Simulation summary

| compound | space group | system | functional | avg. surface energy γ_s [J m-2] | mean direction-averaged surface stress (tensile positive) [N/m] |
|---|---|---|---|---|---|
| Ta3Pd2 | I4/mmm | (101) surface, ending in Ta over Pd, Ta and Ta and, on the other side, ending in Pd over Ta and Ta | r²SCAN | 2.74 | 2.5 |
| Zr2TiInN | P4/mmm | (0 0 1) facet, TiIn termination above Zr2N and, on the other side, Zr2N termination above TiIn | r²SCAN | 1.79 | 3.0 |
| stibnite (Sb2S3) | - | (2 0 1) facet, half a layer of S termination above S (out of SbS), Sb (out of SbS), Sb and S and, on the other side, 2 Sb termination above 2 S, 2 S, S (out of SbS), Sb (out of SbS), Sb, half a layer of S and 2 S | r2SCAN+rVV10 | 0.29 | 0.1 |
| Sc3AgZn2 | P4/mmm | (100) surface, ending in 3 Sc over AgZn2 and, on the other side, ending in AgZn2 over 3 Sc | r²SCAN | 1.57 | 1.3 |